Simulation summary

Formula	Space group	Case	Method	Calculated band gap [eV]
LaYS3	P21/m	(001) surface, 15.6 Å film	HISS	2.42
Ni2CuSn4	R-3m	(10-11) surface, 10.7 Å film	HSE12s	0.00
PdNi2P	Cmcm	-	HSE03	0.00
Mg₃TlInGa₃	#5	-	vdW-DF2	0.00
Sc₂RhPd	#123	(110) surface plane, 4.5 Å film	DFT-HSE06	0.00
Mg₆IrPd₂	#164	-	DFT-PBEsol	0.00
Pd₇GaAs₂	#139	(100) surface plane, 5.9 Å film	WC	0.00
RhPt₈Al₂	#12	(001) surface plane, 17.7 Å film	DFT-PBEsol	0.00
Pd₂In	#62	-	optPBE-vdW	0.00
Sc₄Ag₂LiMg	#38	-	SOGGA11	0.00
ordered TaW₀.₂Mo₀.₈	#123	(110) surface plane, 6.8 Å film	r2SCAN+D3(BJ)	0.00
CaO₂ (calcium peroxide)	#33	(010) surface plane, 5.4 Å film	DFT-HSE06	2.87